- C-on-Hf substitutional defect near the amorphous HfO2/amorphous InGaZn4O7 heterointerface, 1.2 Å into the amorphous HfO2 from interface 1, at a site bonded to 5 O: HISS (remark: one site in one model; a metastable level in HSE06; includes a wider rearrangement of the stack; involves a charge at which the stack's own anions bond to each other; the same calculation in HSE06 missed its lab check) E(+2/+1) − EV, with EV of amorphous InGaZn4O7 2.75 eV